{"formula": "pristine RuAl (110) facet", "case": "surface Ru atom (bonded to 6 Al and 4 Ru, and to In of the adsorbate; level with the adsorbate-free surface's top heavy atom; one of 2 alike) beside reacted InMe3 (split into CH3In (on Al and Ru) and 2 × CH3 (on Al and Ru)), adsorption density 1.00 nm⁻²", "xc": "RPBE ΔSCF on r2SCAN+rVV10 geometries", "remark": "its lab check passed, but had no case like this; other products may be lower", "core-level Ru 3d5/2 binding-energy shift (relative to the substrate's own line) [eV]": -0.04}